Simulation summary

- In2Mg [I4/mcm]: HSEsol DOS within ~0.2 eV of E$_{F}$ 0.382 states/eV per atom
- cubic Al1 Co4 Ti3 [Im$\bar{3}$m], in the Co$_{4}$Ti$_{3}$Fe lattice: r2SCAN+rVV10 DOS within ~0.2 eV of E$_{F}$ 0.452 states/eV per atom, spin polarization around the Fermi energy 82.20 %, maximum spin magnetic moment on a single atom 1.161 μB
- Cu2SnTe3 [Imm2], +1.6% biaxial strain in the (001) plane, other dimensions held: r2SCAN-L DOS within ~0.2 eV of E$_{F}$ 0.126 states/eV per atom
- tetragonal Gd1 O1 Se2 Te1 [P4/nmm]: DFT-HSE06 DOS within ~0.2 eV of E$_{F}$ 0.113 states/eV per atom, spin polarization around the Fermi energy 0.22 %, maximum spin magnetic moment on a single atom 6.944 μB